DFT results

formula	symmetry	system	method	result
MgScCu₂	-	slab cut parallel to the (10-10) plane, about 11 Å thick, orientation given in the ordered crystal's axes, with gold in place of the outermost copper	SCAN+rVV10	density of states within about 0.2 eV of the Fermi energy 0.644 states/eV per atom
NbMoRuC	P-6m2	(11-20) surface, 6.0 Å film	vdW-DF3-opt1	density of states within about 0.2 eV of the Fermi energy 0.774 states/eV per atom
CrIr5	P-62m	(10-10) surface, 4.1 Å film	PBEsol+SOC	density of states within about 0.2 eV of the Fermi energy 1.477 states/eV per atom; max. atomic spin moment ms 1.898 μB; magnitude of the largest atomic orbital magnetic moment 0.079 μB
TaNb₂Mo₃	Pmma	(001) surface, 9.6 Å slab	HSE12s+SOC	density of states within about 0.2 eV of the Fermi energy 0.859 states/eV per atom